We ran HSE12s on Al$_4$Co$_2$Ir (#166) and found that its calculated band gap is 0.0 eV.
We ran r²SCAN on Pt$_3$IrHf$_{12}$ (#202) and found that its calculated band gap is 0.0 eV.
We ran r²SCAN+SOC on a tristrontium dibismuthide(11-20) slab (#164) (14.1-Å-thick slab) and found that its calculated band gap is 0.3 eV.
We ran GGA-PBEsol on Sn$_4$Ni$_4$Cu$_6$AgIn (#12) and found that its calculated band gap is 0.0 eV.
We ran r²SCAN+SOC on a rhodium(0001) slab (#166) (4.4-Å-thick slab) and found that its calculated band gap is 0.0 eV. Experimentally, bulk Rh (Fm-3m) has a band gap of 0 eV (a metal, no gap).
When a SnCoRuMn(110) slab (#216) (8.6-Å-thick slab) is calculated with GGA-PBEsol, the calculated band gap is 0.0 eV.
When SnPd$_2$Ca (#59) is calculated with DFT-LDA, the calculated band gap is 0.0 eV.
We ran HSE on Co$_3$Ru$_2$ (#12) and found that its calculated band gap is 0.0 eV.
When a HgGeSe(100) slab (#31) (7.8-Å-thick slab) is calculated with HSE, the calculated band gap is 0.7 eV.
When Al$_2$GaIn$_3$As$_2$P$_4$ (#8) is calculated with HSE12s, the calculated band gap is 2.0 eV.
We ran HSE on a (101) thin film of Co$_2$BaSi$_2$ (slab thickness of about 11 Å, indexed in the ordered cell, Si atoms nearest the surface replaced with Pb) and found that its calculated band gap is 0.0 eV.
We ran HISS+SOC on an InPt$_2$SrSb(010) slab (#11) (6.8-Å-thick slab) and found that its calculated band gap is 0.0 eV.
When a two-dimensional crystal of ordered In$_{0.875}$Ga$_{0.125}$Se (#160) (layer count 1) is calculated with HISS, the calculated band gap is 2.7 eV.
When CoPrGe (#129) is calculated with HSE, the calculated band gap is 0.0 eV.
When In$_4$HgSb$_4$Se (#8) is calculated with HSE, the calculated band gap is 0.2 eV.
We ran GGA-PBEsol on an AlPd$_3$Sc$_2$(10-10) slab (#164) (3.9-Å-thick slab) and found that its calculated band gap is 0.0 eV.
We ran r²SCAN on PdMoTa$_2$ (#123) and found that its calculated band gap is 0.0 eV.
We ran GGA-PBEsol on the (010) surface of KCl2 (C2/m) (4.3 Å film) and found that its calculated band gap is 2.7 eV.
We ran r²SCAN on Bi$_2$Sr$_4$S (#139) and found that its calculated band gap is 0.9 eV.
We ran GGA-PBEsol on CdZnHgSSe$_2$ (#1) (remark: doubtful: it relaxed to a cell whose proportions differ from the given one's by over 8%) and found that its calculated band gap is 0.2 eV.
When a magnesium hexafluorostannate(11-20) slab (#148) (10.6-Å-thick slab) is calculated with HSE, the calculated band gap is 7.2 eV.
When Pd$_3$Se (#63) is calculated with HISS, the calculated band gap is 0.0 eV.
We ran HISS on Ru$_3$Cr (#44) and found that its calculated band gap is 0.0 eV.
When an ordered Sr$_{0.8}$Ca$_{0.2}$S(100) slab (#139) (4.2-Å-thick slab) is calculated with r²SCAN, the calculated band gap is 3.2 eV.
When a CoIr$_2$(001) slab (#12) (12.0-Å-thick slab) is calculated with r²SCAN+rVV10, the calculated band gap is 0.0 eV.
When a rock-salt yttrium monosulfide(001) slab (#225) (13.6-Å-thick slab) is calculated with HSE, the calculated band gap is 0.0 eV. In the lab, bulk YS (Fm-3m) shows a band gap of 0 eV (a metal, no gap).
When SrMg4Ag2 (P42/mnm) is calculated with HSE, the calculated band gap is 0.0 eV.
When BiSnIn$_3$ (#12) is calculated with HSE, the calculated band gap is 0.0 eV.
We ran HSE on a Cu$_2$La$_2$O$_5$(100) slab (#55) (5.4-Å-thick slab) and found that its calculated band gap is 0.0 eV.
We ran HSE on PbSn$_2$Cd$_3$Na$_3$K$_3$S$_{12}$ (#5) and found that its calculated band gap is 2.6 eV.
When a (311) film of PtAl2 (about 7 Å thick, with Ni for the outermost Al) is calculated with HSE, the calculated band gap is 0.0 eV.
We ran r²SCAN on zirconium disulfide (#227) and found that its calculated band gap is 0.8 eV. Experimentally, ZrS2 (P-3m1) has a band gap of 1.82 eV.